Simulation summary

At the PBEsol + spin-orbit coupling + Landauer transport level, C solutes at the coherent Σ3 (112) twin, tilt axis [1-10], in bcc W (interstitial solute, N/A = 2.71 nm⁻²) (remark: the same calculation in r2SCAN missed its lab check on pure metals' clean boundaries; may not be converged) shows an added area-specific resistance vs. the undoped boundary of 0.17 fΩ m², a specific resistance of 1.36 fΩ m², a mean electron reflection probability of 51.6 % and a ballistic Landauer conductance per unit area of 0.3783 ×10¹⁵ S/m².

At the rev-vdW-DF2 level, Si2H6 on Ni/Si-terminated NiSi(111) + 0.6 iPr-dad/nm² precoverage (1.54 nm² cell, iPr-dad: 1,4-diisopropyl-1,4-diazabutadiene) (remark: an adsorbed state may be short-lived) shows an adsorbate net charge from Bader charge analysis of -0.08 e, a change in surface work function after adsorption of 0.03 eV and a top harmonic vibrational frequency of the adsorbed species of 2129 cm-1.

According to HSE06, N on O's site near the interface of amorphous Al2O3 on amorphous InGaZnO4 (0.6 Å into the amorphous InGaZnO4 from interface 2, at a site bonded to 1 Al + 1 Ga + 1 In) (remark: one site in one model; this method missed its lab check) has an isotropic part of the 14N hyperfine tensor at the atom with the largest spin, charge state +3 of 21.2 MHz.

According to r2SCAN+rVV10, the band of the umbrella of CH3 bonded to Sn (2 modes per cell) at the reacting site after the step O-SnMe3* + H2O → O-SnMe2(OH)* + CH4 (earlier: SnMe4 binds at O-H and loses Me as CH4) on amorphous InGaZnO4 surface carrying 6.9 × 10¹⁴ OH/cm² (supercell cross-section 1.2 nm²) (remark: such values missed their lab check in r2SCAN+rVV10; one small patch, and a learned potential made the glass; the product may have lower forms) has an ω_harm (intensity-weighted mean) of 1200 cm-1 and a harmonic wavenumber with deuterium substituted for hydrogen of 927 cm-1.

At the ωB97X-D3(BJ) level, the gas-phase ligand exchange Sc(Me-amd)Cp2 + AlCl3 → Sc(Me-amd)CpCl + AlCpCl2 (Me-amd: N,N'-dimethylacetamidinate) shows a Sc–C bond distance (reacting bond, first reactant) of 2.47 Å, a Mayer's bond order for the reacting scandium-carbon bond in the first-listed reactant of 1.74, a Sc Hirshfeld charge (first reactant) of 0.42 e, a length of the reacting Al–Cl bond in the second reactant of 2.07 Å, a Mayer bond order of the reacting Al-Cl bond in the second reactant of 1.27 and a Hirshfeld charge on Al in the second reactant of 0.54 e.

According to transition-state theory with Eckart tunneling on PW6B95-D3(BJ)//ωB97X-D3(BJ), the gas-phase abstraction CrO2Cl2 + CH3 → CrO2Cl + CH3Cl (remark: not checked against measurements) has a log₁₀[k_∞(100 °C)/(cm³ molec⁻¹ s⁻¹)] of -10.8, a log₁₀[k_∞(200 °C)/(cm³ molec⁻¹ s⁻¹)] of -11.1, a log₁₀[k_∞(300 °C)/(cm³ molec⁻¹ s⁻¹)] of -11.2 and a log₁₀[k_∞(400 °C)/(cm³ molec⁻¹ s⁻¹)] of -11.3.

According to r2SCAN+rVV10, a Si atom (in H5N2Si; bonded to 2 H and N, and to O of the surface) of the adsorbed product of the step O-SiH3* + N2H4 → O-SiH2(NHNH2)* + H2 (earlier: SiH3(NiPr2) binds at O-H and loses NiPr2 as HNiPr2) on α-cristobalite SiO2(101) surface with 4.9 single silanol groups per nm² (0.61 nm⁻² coverage) (remark: the product may have lower forms) has a Si–H bond length of 1.48 Å, a Si–N bond length of 1.71 Å, a r(Si_ads–O_surf) of 1.63 Å and a height along the surface normal, measured from the adsorbate-free slab's topmost heavy atom of 1.3 Å.

According to r2SCAN-D4//ωB97X-D3(BJ), the gas-phase ion-pair formation e⁻ + InCl2(NiPr2) → InCl2⁻ + NiPr2⁺ (rearranged) + e⁻ (remark: not checked against measurements) has a thermochemical threshold E_th(0 K) of 3.68 eV.